Within DD-r2SCAN, Hᵢ–C_O in α-Al₂O₃ in R-3c (net spin 0 μB at charge +3 and 1 μB at charge +2, in a metastable form at charge +2) (remark: it has rearranged away from the named sites; one charge is never the lowest (negative U); the carrier changes its orbital on the way; one vibration describes it poorly; from an extrapolated curve; such barriers missed their lab check, and real ones can be far lower) is found to have a classical capture barrier from the configuration-coordinate curves (electron capture at charge +3) of 0.34 eV.

Within DD-r2SCAN, Zn on Si's site next to interstitial O in diamond cubic Si in Fd-3m (net spin 0 μB at charge 0 and 1 μB at charge -1, in a metastable form at charge 0) (remark: from an extrapolated curve; such barriers missed their lab check, and real ones can be far lower) is found to have a classical capture barrier from the configuration-coordinate curves (electron capture at charge 0) of 0.04 eV.

Within HISS, V_As–Se_As in zinc-blende GaAs (net spin 1 μB at charge -1 and 0 μB at charge -2, in a metastable form at charge -1) (remark: one charge is never the lowest (negative U); the same atoms are lower as another defect; it has rearranged away from the named sites; such barriers missed their lab check, and real ones can be far lower) is found to have a classical capture barrier from the configuration-coordinate curves (electron capture at charge -1) of 0.33 eV and a Marcus capture barrier (electron capture at charge -1) of 0.77 eV.

Within HSE06 hybrid DFT, the point defect Au_Ge in rutile GeO₂ in P4₂/mnm (net spin 1 μB at charge 0 and 2 μB at charge -1) (remark: from an extrapolated curve; such barriers missed their lab check, and real ones can be far lower) is found to have a classical capture barrier from the configuration-coordinate curves (hole capture at charge -1) of 0.56 eV.

Within DD-r2SCAN, V_Zn–Cu_Zn in wurtzite ZnO (net spin 2 μB at charge -1 and 1 μB at charge -2, in a metastable form at charge -1) (remark: the carrier changes its orbital on the way; from an extrapolated curve; such barriers missed their lab check, and real ones can be far lower) is found to have a classical capture barrier from the configuration-coordinate curves (hole capture at charge -2) of 0.29 eV.

Zn on Ga's site next to a vacancy of Ga in wurtzite GaN in P63mc (net spin 2 μB at charge -2 and 1 μB at charge -3, in a metastable form at charge -3) was studied in HISS (remark: the pair isn't bound at some charges; such barriers missed their lab check, and real ones can be far lower), where its classical capture barrier from the configuration-coordinate curves (electron capture at charge -2) equals 0.14 eV, its Marcus capture barrier (electron capture at charge -2) equals 0.16 eV and its Marcus capture barrier (hole capture at charge -3) equals 1.32 eV.

W_In–F_O in monoclinic ZnGaInO₄ in P2/m (with its cations ordered, on the In site with 6 O neighbours at a mean 2.19 Å and the O site with 1 Ga + 3 In neighbours at a mean 2.15 Å, net spin 1 μB at charge +3 and 2 μB at charge +2) was studied in r2SCAN meta-GGA (remark: the pair isn't bound at some charges; such barriers missed their lab check, and real ones can be far lower), where its classical capture barrier from the configuration-coordinate curves (hole capture at charge +2) equals 0.15 eV.

Within HSE06 hybrid DFT, the point defect Nᵢ in ZrHfO₄ in Pc (net spin 0 μB at charge +5 and 1 μB at charge +4, in a metastable form at charge +4) (remark: one charge is never the lowest (negative U); an unsure charge correction; the carrier changes its orbital on the way; one vibration describes it poorly; a lower structure may be missing; the host also self-traps holes; such barriers missed their lab check, and real ones can be far lower) is found to have a classical capture barrier from the configuration-coordinate curves (hole capture at charge +4) of 0.25 eV.

Within HISS, the point defect Ni_Y in cubic Y₂O₃ in Ia-3 (on the Y site with 6 O neighbours at a mean 2.28 Å, net spin 2 μB at charge -1 and 1 μB at charge -2, in a metastable form at charge -1) (remark: one vibration describes it poorly; such barriers missed their lab check, and real ones can be far lower) is found to have a classical capture barrier from the configuration-coordinate curves (electron capture at charge -1) of 0.03 eV and a Marcus capture barrier (electron capture at charge -1) of 0.02 eV.

Within HSE06 hybrid DFT, the point defect B_Be in alpha-BeO (net spin 0 μB at charge -1 and 1 μB at charge -2) (remark: it has rearranged away from the named sites; one charge is never the lowest (negative U); such barriers missed their lab check, and real ones can be far lower) is found to have a classical capture barrier from the configuration-coordinate curves (electron capture at charge -1) of 0.69 eV.

The point defect Y_Ca in cubic CaF₂ in Fm-3m (net spin 1 μB at charge 0 and 0 μB at charge -1, in a metastable form at charge -1) was studied in DD-r2SCAN (remark: one charge is never the lowest (negative U); such barriers missed their lab check, and real ones can be far lower), where its classical capture barrier from the configuration-coordinate curves (electron capture at charge 0) equals 0.14 eV.

Within HSE06 hybrid DFT, Mg on Sn's site in rutile SnO2 in P42/mnm (net spin 1 μB at charge -1 and 0 μB at charge -2) (remark: the carrier moves to other atoms on the way, and a lower barrier may exist; such barriers missed their lab check, and real ones can be far lower) is found to have a classical capture barrier from the configuration-coordinate curves (hole capture at charge -2) of 0.15 eV and a Marcus capture barrier (hole capture at charge -2) of 0.01 eV.

Within DD-r2SCAN, Ba on Zr's site in monoclinic ZrO2 in P21/c (net spin 1 μB at charge +1 and 0 μB at charge 0) (remark: the same atoms are lower as another defect; from an extrapolated curve; such barriers missed their lab check, and real ones can be far lower) is found to have a classical capture barrier from the configuration-coordinate curves (electron capture at charge +1) of 1.97 eV and a Marcus capture barrier (electron capture at charge +1) of 2.30 eV.

The point defect Zr_Sc in cubic Sc₂O₃ in Ia-3 (on the Sc site with 6 O neighbours at a mean 2.12 Å, net spin 1 μB at charge 0 and 0 μB at charge -1) was studied in HSE06 hybrid DFT (remark: one charge is never the lowest (negative U); such barriers missed their lab check, and real ones can be far lower), where its classical capture barrier from the configuration-coordinate curves (electron capture at charge 0) equals 0.05 eV and its Marcus capture barrier (electron capture at charge 0) equals 0.06 eV.

Ta_Hf–Ba_Hf in baddeleyite-type HfO₂ (net spin 0 μB at charge -1 and 1 μB at charge -2) was studied in HISS (remark: such barriers missed their lab check, and real ones can be far lower), where its classical capture barrier from the configuration-coordinate curves (electron capture at charge -1) equals 0.00 eV and its Marcus capture barrier (electron capture at charge -1) equals 0.00 eV.

Within HISS, As on Si's site next to a vacancy of Si in 4H-SiC in P63mc (on the hexagonal site of Si and the quasi-cubic site of Si, net spin 1 μB at charge -2 and 0 μB at charge -3, in a metastable form at charge -2) (remark: such barriers missed their lab check, and real ones can be far lower) is found to have a classical capture barrier from the configuration-coordinate curves (electron capture at charge -2) of 0.01 eV and a Marcus capture barrier (electron capture at charge -2) of 0.01 eV.